{"formula": "Cu2Ti4O", "sg": "Fd-3m", "xc": "r²SCAN", "remark": "the magnetic order is undecided", "total magnetic moment per atom [μB/atom]": 0.3}
{"formula": "In2Ir4EuGe4", "sg": "I-42m", "xc": "r²SCAN", "total magnetic moment per atom [μB/atom]": 0.0}
{"formula": "ThNi3Si2", "sg": "Imma", "xc": "r²SCAN", "total magnetic moment per atom [μB/atom]": 0.0}
{"formula": "TaTiGe", "sg": "P4/nmm", "xc": "r²SCAN", "total magnetic moment per atom [μB/atom]": 0.0}
{"formula": "GaY27B53", "sg": "P-6m2", "xc": "r²SCAN", "total magnetic moment per atom [μB/atom]": 0.0}
{"formula": "SrLiP", "sg": "P63/mmc", "xc": "HSE", "total magnetic moment per atom [μB/atom]": 0.0}
{"formula": "CdHf2N", "sg": "P63/mmc", "xc": "r²SCAN", "total magnetic moment per atom [μB/atom]": 0.0}
{"formula": "Au5Hf", "sg": "C2/m", "xc": "r²SCAN", "total magnetic moment per atom [μB/atom]": 0.0}
{"formula": "Zn24Hg7PbS32", "sg": "Cm", "xc": "HSEsol", "total magnetic moment per atom [μB/atom]": 0.0}
{"formula": "Ga3Ag5Mg2", "sg": "P4/mmm", "xc": "r²SCAN", "total magnetic moment per atom [μB/atom]": 0.0}
{"formula": "Zn2Zr3O", "sg": "P4132", "xc": "r²SCAN", "remark": "the magnetic order is undecided", "total magnetic moment per atom [μB/atom]": 0.1}
{"formula": "Sc31AlO64", "sg": "Cm", "xc": "r²SCAN", "total magnetic moment per atom [μB/atom]": 0.0}